DFT results

formula & symmetry & case & theory & cubic forces at classical thermal displacements percent of harmonic & four phonon percent of heat carrying phonons scattering & tunnelling percent of conductivity \\
\hline
CuRhSnSe$_4$ (copper rhodium tin selenide) & Imma, no. 74 & at 600 K & DFT (r2SCAN) & 24 & 12 & 10 \\
CaAg$_2$O$_4$ (calcium silver oxide) & I4$_1$/a, no. 88 & at 600 K & DFT (r2SCAN) & 22 & 8 & 8 \\
Ga$_2$Se$_2$S & Imm2, no. 44 & at 300 K & r²SCAN+rVV10 & 18 & 13 & 1 \\
Ba$_2$MnGe$_2$O$_7$ & P$\bar{4}$2$_1$m, no. 113 & at 300 K & r²SCAN+U & 17 & 13 & 18 \\
AgCoPO$_4$ & P$\bar{1}$, no. 2 & at 300 K & r²SCAN+U & 15 & 19 & 43 \\
SbAsP2 & Cm & at 300 K & r²SCAN+rVV10 & 16 & 9 & 0.00 \\
Ba$_3$LaInSe$_6$ (barium lanthanum indium selenide) & R$\bar{3}$c, no. 167 & at 600 K & r²SCAN+rVV10 & 27 & 10 & 32 \\
ilmenite-type TlSbO$_3$ & - & at 300 K & r²SCAN+rVV10 & 14 & 8 & 4 \\
Co3Cr4(PO4)6 & P-1 & at 600 K & r²SCAN+U & 18 & 13 & 24 \\
BaGd2Se4 & Pnma & at 600 K & r²SCAN+rVV10 & 26 & 11 & 18 \\
AuSTe$_2$ & P$\bar{1}$, #2 & at T = 300 K & r²SCAN+rVV10 & 23 & 12 & 11 \\
CsNdO$_2$ (cesium neodymium oxide) & P6$_3$/mmc, no. 194 & at 300 K & DFT (r2SCAN) & 19 & 11 & 3 \\
Mg$_2$SiO$_4$ (dimagnesium silicate) & Cmc2$_1$, no. 36 & at 600 K & DFT (r2SCAN) & 15 & 14 & 25 \\
stannite Cu2ZnGeSe4 & I-42m & at 300 K & DFT (r2SCAN) & 22 & 14 & 2 \\
Ba$_2$FeO$_3$F & P4/nmm, no. 129 & at 600 K & r²SCAN+U & 25 & 12 & 18 \\
Nd$_2$CoPtO$_6$ (neodymium cobalt platinum oxide) & P2$_1$/c, no. 14 & at 300 K & r²SCAN+U & 16 & 4 & 6 \\
Y$_2$SiCl$_2$ & P$\bar{3}$m1, no. 164 & at 300 K & r²SCAN+rVV10 & 20 & 7 & 1 \\
Sr$_4$HfO$_6$ (strontium hafnium oxide) & R$\bar{3}$c, no. 167 & at 600 K & DFT (r2SCAN) & 22 & 16 & 34 \\
Ba$_2$SeS & Pmmn, no. 59 & at 300 K & r²SCAN+rVV10 & 20 & 8 & 3 \\
Li$_2$BaSiS$_4$ & I$\bar{4}$2m, no. 121 & at 300 K & DFT (r2SCAN) & 17 & 6 & 5 \\
SnSeS & P6$_3$mc, no. 186 & at 300 K & r²SCAN+rVV10 & 16 & 5 & 1 \\
K2Li2USe4 & C2/m & at 300 K & r²SCAN+rVV10 & 23 & 11 & 5 \\
Sr6Co5O15 & C2 & at 300 K & r²SCAN+U & 15 & 15 & 26 \\
CaLa2HfO6 & P21/c & at 300 K & DFT (r2SCAN) & 15 & 17 & 19 \\